DFT results

We ran r²SCAN with semicore states on an O atom (bonded to 3 Ga at 1.90 to 1.98 Å) in a-InGaZnO4 model prepared by cooling at 3 K/ps (defect-free, quenched sample 3) (remark: such values missed their lab check; a learned potential made the glass) and found that its C_Q (e²qQ/h) of ¹⁷O is 3.41 MHz. When a Ru atom (in C5H5Ru; bonded to 5 C, and to 2 O of the surface) of the adsorbed product of the step O-H* + RuCp2 → O-Ru(C5H5)* + CpH on silanol-terminated SiO2 (α-cristobalite, (101) face) with 4.9 single ≡Si–OH sites per nm² (coverage 0.61 per nm²) is calculated with r²SCAN+rVV10 (remark: the product may have lower forms), the shortest Ru–C bond length is 2.08 Å, the distance from Ru to its farthest bonded C neighbor is 2.13 Å, the shortest Ru(adsorbate)–O(surface) bond length is 2.06 Å, the distance from Ru to the farthest surface O atom bonded to it is 2.30 Å and the vertical offset Δz from the highest non-H atom of the pre-adsorption surface is 1.0 Å. We ran RPBE//rev-vdW-DF2 on the reaction Ru(acac)3(g) + 9/2 H2(g) → Ru(s) + 3 CH3CCH(g) + 3 C2H2(g) + 6 H2O(g) (acac: acetylacetonate) (remark: this method missed its lab check, putting depositions too far uphill) and found that its electronic reaction energy ΔE_r is 8.54 eV, its Gibbs reaction energy at 200 °C, all gases at 1 bar each is 2.81 eV, its Gibbs reaction energy at 300 °C, all gases at 1 bar each is 1.61 eV and its Gibbs reaction energy at 400 °C, all gases at 1 bar each is 0.44 eV. When the Ti_Hf-F_O complex in monoclinic HfO2 (in its lowest form at each charge) is calculated with DFT (r2SCAN) (remark: the supercell may bias an open shell's anisotropy; not checked against measurements), the ∂E^f/∂ε_biax, (001) plane, tensile ε > 0, q = -1, E_F = VBM is -22 meV/% and the dE_f/dε (uniaxial stress ∥ [100], tensile ε > 0, q = -1, E_F = E_VBM) is -64 meV/%. We ran RPBE//r²SCAN+rVV10 on the removal of one surface atom as SiH(g) on Si(110), with one H on each top Si atom (1.25 nm² cell) (remark: not checked against measurements; an upper bound) and found that its energy cost of removal at the easiest site found, with any ligands abstracted from the surface is 5.36 eV. When MoCl5 adsorbed on a full inhibitor layer of butylamine (bound by BuNH2 → C4H10N* + ½ H2; 5.9 per nm²), less one molecule per cell, on bare (110) face of molybdenum (1.54 nm² cell, gas at 10 Pa) is calculated with transition-state theory on r²SCAN+rVV10 (remark: not checked against measurements; it binds more strongly between the inhibitors; the adsorbed precursor is ionized, so this holds only at about one per cell; with estimated vibrations), the log10 θ_eq of the intact molecule at 400 °C, neglecting reactions is 0.0.